First-principles data

Calculations on tetragonal LiZnPS₄ [I4̄] with DFT (r2SCAN) yield a CBM effective mass of 1.22 m₀.

With r2SCAN+rVV10, we obtain for Ag2PtBr6 [R-3] a CBM effective mass of 1.64 m₀.

With DFT (r2SCAN), we obtain for monoclinic SrAl₂O₄ [P2₁] a CBM effective mass of 0.44 m₀.

Calculations on orthorhombic AlPS₄ [P222] with DFT (r2SCAN) yield a CBM effective mass of 2.43 m₀.

Calculations on triclinic NbVS₆ [P1̄] with r2SCAN+rVV10 yield a CBM effective mass of 0.69 m₀.

Calculations on rhombohedral K₂Zr(BO₃)₂ [R3̄m] with DFT (r2SCAN) yield a CBM effective mass of 1.15 m₀.

Calculations on AgHCO3 [P-1] with r2SCAN+D4 yield a CBM effective mass of 1.21 m₀.

With r2SCAN+rVV10, we obtain for orthorhombic Cs₃Mn₂GeCl₉ [Amm2] a CBM effective mass of 0.64 m₀.

Calculations on orthorhombic Cd₂AlSbSe₂ [Imm2] with DFT (r2SCAN) yield a CBM effective mass of 0.12 m₀.

With DFT (r2SCAN), we obtain for GeSi [P63mc] a CBM effective mass of 0.30 m₀.

With DFT (r2SCAN), we obtain for tetragonal YAuS₂ [P4̄2₁m] a CBM effective mass of 0.34 m₀.

With r2SCAN+rVV10, we obtain for PdSeBr2 [P-1] a CBM effective mass of 0.72 m₀.

With r2SCAN+D4, we obtain for PoS2 [P-3m1] a CBM effective mass of 0.20 m₀.

Calculations on tetragonal Ba₂Mn₂SbPF₂ [P4mm] with DFT (r2SCAN) yield a CBM effective mass of 1.46 m₀.

Calculations on hexagonal LuZn₃N₃ [P6₃/mmc] with DFT (r2SCAN) yield a CBM effective mass of 0.14 m₀.

With r2SCAN+rVV10, we obtain for Ge4HBr3·2H2O [P1] a CBM effective mass of 0.11 m₀.

With DFT (r2SCAN), we obtain for K2AgSb [Cmcm] a CBM effective mass of 0.42 m₀.

With r2SCAN+rVV10, we obtain for trigonal TlZnS₂ [P3̄m1] a CBM effective mass of 0.34 m₀.

Calculations on BaZnSnS4 [I-4] with DFT (r2SCAN) yield a CBM effective mass of 0.53 m₀.

Calculations on monoclinic NaSbS₂ with DFT (r2SCAN) yield a CBM effective mass of 0.33 m₀.

With DFT (r2SCAN), we obtain for Zn2GeO4 [I-42d] a CBM effective mass of 0.29 m₀.

Calculations on rhombohedral YOBr [R3̄m] with DFT (r2SCAN) yield a CBM effective mass of 1.24 m₀.

Calculations on AgNO3·H2O [C2] with DFT (r2SCAN) yield a CBM effective mass of 1.18 m₀.

Calculations on YBi3O2S4 [P4mm] with r2SCAN+rVV10 yield a CBM effective mass of 0.31 m₀.

Calculations on monoclinic GeBr·H₂O [Cm] with r2SCAN+rVV10 yield a CBM effective mass of 0.05 m₀.

Calculations on orthorhombic AgLuSe₂ [P2₁2₁2₁] with DFT (r2SCAN) yield a CBM effective mass of 0.80 m₀.

With r2SCAN+rVV10, we obtain for tetragonal BaS₃ [P4̄2₁m] a CBM effective mass of 0.78 m₀.

With r2SCAN+rVV10, we obtain for cubic Sr₃SnS₄ [Pm3̄m] a CBM effective mass of 0.24 m₀.

With DFT (r2SCAN), we obtain for Mg3TeO6 [R3] a CBM effective mass of 0.47 m₀.

Calculations on cubic Ag₄I₃Br [Pm3̄m] with r2SCAN+rVV10 yield a CBM effective mass of 0.29 m₀.

With DFT (r2SCAN), we obtain for zinc-blende CuI a CBM effective mass of 0.20 m₀. Measurements on it find an electron mass of 0.3 m_e (γ, zincblende).

Calculations on tetragonal LiGaO₂ [I4₁/amd] with DFT (r2SCAN) yield a CBM effective mass of 0.37 m₀.